Simulation summary

| Compound | System | Method | H-Ge distance at the transition state (a bond that the reaction forms) [Å] | Si-Ge distance at the transition state (a bond that the reaction forms) [Å] | Si-H distance at the transition state (a bond that the reaction breaks) [Å] | Lower bound on the transition state's imaginary frequency [cm-1] |
|---|---|---|---|---|---|---|
| otherwise clean Ge(001)-2×1 | reaction SiH3* → SiH2* + H* (decomposition of an adsorbed fragment; the group's H moves to a surface Ge atom that is bonded to its site, and its Si atom bonds to a surface Ge atom that is bonded to its site) at neighbouring atoms of two dimers in one row (Ge-SiH3 and Ge-H), 2.56 nm² cell | r2SCAN+rVV10 | 1.61 | 2.54 | 2.14 | 255 |